We ran r2SCAN on an extra Ir atom in amorphous MgAl2O4 (charge +3, mean over cells' lowest sites) (remark: a learned potential made the glass) and found that its Bader charge on the Ir atom is 1.30 e and its total magnetic moment is 0.0 μB.
When a single Ta adatom on monolayer MoTe2 is calculated with r2SCAN+rVV10 (remark: this method missed its lab check on metal adatoms; may depend on the cell and k-mesh; one such structure, met by chance), the atomic adsorption energy with respect to the isolated atom, once incorporated into or reconstructing the surface is -5.506 eV.
We ran HSE06 on Zr on La's site in rhombohedral LaAlO3 (R-3c) (remark: this method missed its lab check) and found that its maximum stable charge state is 1 e.
We ran PBEsol ΔSCF on r2SCAN+rVV10 geometries on a C atom (bonded to 3 H and Si; one of 3 alike) of intact adsorbed SiMe3(OH) on bare Si(100), with buckled dimers (p(2×2)) (coverage 0.85 per nm²) (remark: not checked against measurements; at best metastable, as a reacted form is lower) and found that its core-level C 1s binding-energy shift (relative to C bonded to 3 H and Si in gaseous SiMe3(OH)) is -0.16 eV.
We ran r2SCAN on an O atom (bonded to 1 Ga and 3 Zn; 3.18 Å from the defect) at an O vacancy holding one H (charge +1; as H on metal; the missing O was bonded to 3 Ga; nearest metals Ga at 1.9 Å, Ga at 2.4 Å, Ga at 2.8 Å, Zn at 2.9 Å and Zn at 3.4 Å) in amorphous oxide of Ga and Zn in the atomic ratio 1:1 (remark: such values missed their lab check; a learned potential made the glass) and found that its ¹⁷O quadrupole coupling constant (C_Q) is 4.23 MHz and its EFG asymmetry parameter η is 0.84.
When the gas-phase protonolysis Rh(Me-amd)(CO)2 + HBr → RhBr(CO)2 + HMe-amd (HMe-amd: N,N'-dimethylacetamidine, Me-amd: N,N'-dimethylacetamidinate) is calculated with collision-limit rate theory on ωB97M-V//ωB97X-D3(BJ) (remark: this method missed its lab check on rates; no saddle was found, and the real rate may be far lower; the pair may be trapped as a complex), the base-10 logarithm of an upper bound on the probability of reaction per collision (100 °C, high-pressure limit) is -1.1, the base-10 logarithm of an upper bound on the probability of reaction per collision (200 °C, high-pressure limit) is -0.4, the base-10 logarithm of an upper bound on the probability of reaction per collision (300 °C, high-pressure limit) is -0.2 and the base-10 logarithm of an upper bound on the probability of reaction per collision (400 °C, high-pressure limit) is -0.1.
When the reaction O-SnCl3* + H2O → O-SnCl2(OH)* + HCl (co-reactant's ligand exchange; following O-H* + SnCl4 → O-SnCl3* + HCl; the grafted Sn is bonded to one O of the surface) on α-cristobalite SiO2(101) with a single-silanol density of 4.9 nm⁻² (1.63 nm² cell) is calculated with RPBE//r2SCAN+rVV10 (remark: not checked against measurements), the reactant adsorption energy (negative if bound) is -0.65 eV, the overall reaction energy ΔE (isolated reactants → isolated products) is 0.18 eV, the net energy change for adsorption plus surface reaction, starting from separated reactants and excluding product desorption is 0.06 eV and the energy cost of releasing the product molecule from the surface into the gas phase is 0.12 eV.
We ran PBEsol on HSE06 geometries on La on Zr's site next to a vacancy of O in ZrSiO4 (I41/amd) (charge 0, spin 1/2, about Cs symmetry, nucleus: Zr with 7 O at 2.06 to 2.26 Å, 3.17 Å from the atom with the most spin) (remark: this charge is never the stable one; the isotropic part lacks core polarization) and found that its ⁹¹Zr anisotropic hyperfine coupling constant b (A∥ = a + 2b) is -3.40 MHz.
When a zinc adatom on copper (110) is calculated with transition-state theory on r2SCAN+rVV10 (remark: this method missed its lab check on barriers; the prefactor is assumed, and may be tenfold off), the exchange rate per path with a surface atom at 25 °C is 1.4e+07 s⁻¹, the exchange rate per path with a surface atom at 100 °C is 1.6e+08 s⁻¹, the exchange rate per path with a surface atom at 250 °C is 2.4e+09 s⁻¹ and the exchange rate per path with a surface atom at 400 °C is 1.1e+10 s⁻¹.
When a shorted capacitor of wurtzite Al0.67Sc0.33N (0001) on Pt(111) and under Pd(111) (8 cation planes thick, ordered alloy with zigzag chains of the rarer cation, fcc Pt and fcc Pd strained to fit the film, abrupt single-domain model, polarized away from the top interface) is calculated with LDA on r2SCAN+rVV10 geometries (remark: not checked against measurements), the internal electric field along the film normal (positive along the polarization) is 0.4 MV/cm.
When ZnTe (F-43m) at a substitutional I doping level of 5.6×10²⁰ cm⁻³ (Te-site dopant fraction x = 3.12%) (periodic array of neutral dopants, at the undoped r2SCAN+rVV10 lattice, no spin-orbit coupling) is calculated with TASK on r2SCAN geometries (remark: the same calculation in HSE06 missed its lab check), the absorption-edge blueshift of the pristine host in the rigid-band approximation (RBA) at equivalent electron doping is 0.527 eV, the m*e,opt of the undoped host in the RBA at matched carrier density is 0.271 m_0 and the rigid-band unscreened plasma energy of the pristine host at equal electron density is 1.68 eV.
We ran harmonic transition-state theory on rev-vdW-DF2 on Mo(111): BHOC(CH3)(CHC(CH3)(O))* -> BOC(CH3)(CHC(CH3)(O))* + H* (remark: this method missed its lab check on barriers) and found that its log10(k1/s⁻¹), forward step, T = 200 °C is 11.5, its log10(k1/s⁻¹), forward step, T = 300 °C is 11.8, its log10(k1/s⁻¹), forward step, T = 400 °C is 12.0 and its 300 °C reverse rate constant per site at unit coverages, log10(k/s⁻¹) is 10.6.
We ran r2SCAN+rVV10 on BaTiO3 perovskite (2 In_Ti + 1 O vacancy per 8 f.u.) (lowest arrangement found, stress-free, space group P1) (remark: not checked against measurements) and found that its VBM O fraction is 0.99, its Ti weight at the conduction band minimum (CBM) is 0.70, its O weight at the conduction band minimum (CBM) is 0.22 and its Ba weight at the conduction band minimum (CBM) is 0.05.
When gaseous ZnCl2(SMe2) (name: dichloro(dimethyl sulfide)zinc) is calculated with binary-encounter-Bethe (BEB) theory on G0W0 levels//ωB97X-D3(BJ) (remark: not checked against measurements), the Maxwellian electron-impact ionization rate coefficient at Te = 2 eV is 4.3e-16 m³/s, the Maxwellian electron-impact ionization rate coefficient at Te = 3 eV is 3.8e-15 m³/s, the Maxwellian electron-impact ionization rate coefficient at Te = 5 eV is 2.5e-14 m³/s and the Maxwellian electron-impact ionization rate coefficient at Te = 10 eV is 1.3e-13 m³/s.
We ran LDA on perovskite BaZrO3 with 2 Nd for Ba and 1 Ba vacancy in 8 formula units (lowest arrangement found, stress-free, space group Pmm2, pseudocubic axes a ≤ b ≤ c) (remark: the same calculation in r2SCAN+rVV10 missed its lab check; the cell is polar, so this may be a frozen ferroelectric's response) and found that its soft-mode frequency along the a axis is 225 cm^-1, its wavenumber of the soft transverse optical phonon polarised along b is 196 cm^-1, its soft-mode frequency ωs in the c direction is 44 cm^-1, its soft-mode share of the a-axis lattice permittivity is 0.11, its proportion of the ionic dielectric response along b arising from the soft phonon is 0.11 and its proportion of the ionic dielectric response along c arising from the soft phonon is 0.21.
When Al on Si's site near the interface of pseudomorphic Si0.75Ge0.25 on Si(001) (2.1 Å into the Si0.75Ge0.25 from interface 1, at a site bonded to 4 Si) is calculated with r2SCAN (remark: one site in one model; shallow levels aren't counted), the lowest-energy charge state over the entire Si0.75Ge0.25 bandgap is -1 e.
We ran rev-vdW-DF2 on r2SCAN+rVV10 geometries on the reaction Si-O + HCl → Si-Cl + H-O of one molecule with one Si-O bond in non-crystalline Al2SiO5 (mean over 2 typical bonds) (remark: barely checked against measurements; a learned potential made the glass; probably about 0.2 eV too low, to judge by coupled cluster on molecules; the search is unsure in glasses with a metal; many such bonds gave no path; the molecule may have easier ways to react; at some sites it includes the molecule's move from another atom, where it may react more easily) and found that its ΔE‡ relative to the molecule's lowest minimum beside the bond is 1.93 eV.
We ran PBEsol on rescaled r2SCAN geometries on an isolated [10-10] nanowire with a diameter of 0.42 nm, made of Ti (titanium) (P63/mmc, hexagonal) (4 atoms per repeat, 300 K, current along the wire) (remark: not checked against measurements) and found that its ballistic conductance G with a rigid -0.2 eV shift of the Fermi level is 3.02 G₀, its ballistic conductance G with a rigid -0.1 eV shift of the Fermi level is 3.41 G₀, its ballistic conductance G with a rigid +0.1 eV shift of the Fermi level is 3.70 G₀ and its ballistic conductance G with a rigid +0.2 eV shift of the Fermi level is 3.10 G₀.
We ran r2SCAN ΔSCF on the Si_Ge-Sb_Ge complex in argutite (germanium(IV) oxide) (charge +1, atom: O with 1 Si at 1.81 Å, 1 Ge at 1.96 Å and 1 Sb at 1.96 Å, 1.8 Å from the defect) (remark: such values missed their lab check) and found that its O 1s core-level shift relative to the perfect crystal is 0.71 eV, its initial-state component of the oxygen 1s XPS chemical shift, referenced to the defect-free host is 0.64 eV and its final-state contribution to the O 1s core-level shift relative to the perfect crystal is 0.07 eV.
When a single Fe adatom on bare monoclinic HfO2(-111) is calculated with r2SCAN+rVV10 (remark: functionals disagree on its spin), the nearest-neighbour distance to O at the saddle point for the most facile hop is 1.98 Å, the perpendicular height at the transition state for the most favourable hop, referenced to the clean surface's highest atom is 1.09 Å, the Bader charge at the transition state of the lowest-barrier hop is 0.21 e and the magnitude of the adatom's Hirshfeld spin moment at the transition state of the lowest-barrier hop is 3.96 μB.
We ran r2SCAN on an O atom (bonded to 2 In and 2 Zn; 2.97 Å from the defect) at an O vacancy holding two H (charge 0; as two H on metals; the missing O was bonded to 4 Zn; nearest metals Zn at 1.7 Å, Zn at 2.0 Å, Zn at 2.1 Å, Zn at 2.6 Å and In at 3.1 Å) in amorphous oxide of In and Zn in the atomic ratio 1:5 (remark: not checked against measurements; a learned potential made the glass; with the core hole its sign may differ) and found that its initial-state chemical shift of the O 1s binding energy from its mean in the defect-free film is -0.06 eV and its O 1s binding energy shift without final-state effects, relative to the same atom in the absence of the defect is -0.02 eV.
When the second intermediate for oxidative attack of aqueous H2SO5 on the Si-Ge bond of the SiGe model cluster SiH(GeH3)(OH)-GeH3 (3 further explicit waters, etchant at 1 mol/L, its parts already together, multistep oxidation; at this point: adduct) is calculated with ωB97M-V/SMD//B3LYP-D4, the Si(central)–Ge(leaving) Wiberg index is 0.96, the charge of the central Si in Knizia's intrinsic atomic orbital scheme is 0.68 e and the partial charge on the leaving germanium from intrinsic atomic orbital analysis is 0.23 e.
We ran r2SCAN+rVV10 on aluminum-doped Hf0.75Zr0.25O2, monoclinic P21/c polymorph, 6.25% cation-site substitution, 1.56% of O sites vacant as compensation (stress-free, one quasi-random Hf23Zr7Al2O63 cell) and found that its ECN(O) is 3.3 and its average bond length lav of O is 2.109 Å.
We ran PBEsol on HSE06 geometries on a Ge dangling bond (backed by three Si) (charge -1; 0.4 Å into the Si0.75Ge0.25 from the interface; nearest its centre are Ge at 0.0 Å, Si at 2.4 Å and Si at 2.4 Å) in a stack of relaxed-Si0.75Ge0.25(001)/SiO2 heterostructure (remark: atoms' shifts narrowly missed their lab check; one small model of the interface; the alloy is an ordered stand-in) and found that its initial-state O 1s binding energy shift due to the defect, for a single atom 3.4 Å from the defect centre is -0.58 eV, its initial-state O 1s binding energy shift due to the defect, for a single atom 3.6 Å from the defect centre is -0.62 eV, its defect-induced initial-state Si 2p binding-energy shift averaged over 2 atoms 3.6 Å from the defect center is -0.34 eV, its defect-induced initial-state O 1s binding-energy shift averaged over 2 atoms 3.7 Å from the defect center is -0.33 eV, its defect-induced chemical shift of the silicon 2p binding energy (initial state, one atom, lower-valued of 2 environments at 3.9 Å from the defect centre) is -0.41 eV and its defect-induced Si 2p BE shift without final-state effects (one atom 3.9 Å from the defect center, higher signed value of the 2 site types there) is -0.34 eV.
When vacancy-mediated migration of Ca in Zr (zirconium) (P63/mmc, hexagonal) (on Zr's site, paired with a vacancy of Zr) is calculated with RPBE on r2SCAN geometries (remark: not checked against measurements), the migration energy for three-dimensional diffusion is 0.76 eV, the energy of the highest solute–vacancy exchange transition state above the lowest-energy solute–vacancy pair is 0.22 eV and the solute–vacancy binding enthalpy at 0 K (positive when the pair is bound) is 0.25 eV.
When vacancy-mediated migration of vanadium in RhSi (rhodium monosilicide) (Pnma, orthorhombic) (on Rh's site, paired with a vacancy of Rh, axes b < a < c, rich limits set by the pure elements or spontaneous vacancies, ignoring other compounds) is calculated with PBEsol on r2SCAN geometries (remark: the same calculation in r2SCAN missed its lab check; an upper bound; diffusion in real samples may be far faster), the activation energy of diffusion with equilibrium vacancies, Rh-rich is 5.62 eV and the activation energy of diffusion with equilibrium vacancies, Si-rich is 3.85 eV.
We ran HISS on substitutional hafnium (Hf_Ga) near the interface in an amorphous HfO2-on-InGaZnO4 stack, both layers amorphous (2.9 Å into the amorphous InGaZnO4 from interface 1, at a site bonded to 4 O) (remark: one site in one model; shallow levels aren't counted) and found that its stable defect charge from VBM to CBM of amorphous InGaZnO4 is 1 e.
When Al(dmap) adsorbed on Al/Ni-terminated NiAl(110) precovered with 3.2 Al(CH3) per nm² (0.94 nm² cell, dmap: 1-dimethylamino-2-propoxide) is calculated with r2SCAN+rVV10//rev-vdW-DF2 (remark: the same calculation in rev-vdW-DF2 missed its lab check on clean surfaces), the energy of formation from Al(s), CH4(g), H2O(g), NH3(g) and H2(g) is 2.17 eV and the E_ads − E_ads(clean surface), positive if weaker is -0.09 eV.
When an O atom (neighbours Zn at 2.00 Å (which has 4 O), Zn at 2.08 Å (6 O), In at 2.11 Å (5 O), In at 2.16 Å (5 O); 2.46 Å from the defect) at an O vacancy (charge +2; the missing O was bonded to 2 In and 1 Zn; nearest metals In at 2.3 Å, Zn at 2.6 Å, Zn at 2.8 Å, In at 2.9 Å and Zn at 3.2 Å) in a-InGaZnO (In:Ga:Zn = 2:1:2) is calculated with r2SCAN with a full core hole (remark: such values missed their lab check; a learned potential made the glass), the chemical shift of the O K absorption edge onset vs. the same atom with the defect absent is -0.58 eV and the O K-edge NEXAFS centroid shift referenced to the same atom without the defect is -0.41 eV.
When AlF2 adsorbed on the Rh(100) surface is calculated with rev-vdW-DF2, the q_Bader(ads) is 0.48 e, the change in work function due to adsorption of one adsorbate per 1.16 nm² is 0.66 eV and the ω_max of the adsorbate (harmonic) is 799 cm^-1.
We ran rev-vdW-DF2//r2SCAN+rVV10 on the removal of one surface atom as TiF4(g) on fluorinated anatase TiO2(101), with 5.2 terminal F and 5.2 bridging F per nm², after adsorbing 0.9 HF per nm² (1.16 nm² cell) (remark: not checked against measurements; an upper bound) and found that its lowest-energy removal cost among the sites examined, any ligands taken off the surface is 1.57 eV.
We ran PBE0-D3(BJ)/SMD//B3LYP-D4 on aqueous Ta–N bond cleavage by H2O in TaO(OH)2-NHTaO(OH)2 (oxidized Ta nitride surface cluster) (3 further explicit waters, in pure water, hydrolysis) (remark: this method missed its lab check; the metal has fewer neighbors than in many solids, so may react far more easily than its film; the metal may hold too few waters; ωB97M-V's barriers on metals are below measured ones; forms with a further bridge, which can be much lower, were left out) and found that its ΔG‡ at 25 °C (maximum rise in G from the reactants or any prior minimum) is 39.8 kJ/mol and its log10 of the Eyring rate constant per bond (s⁻¹) in pure water at 25 °C is 5.8.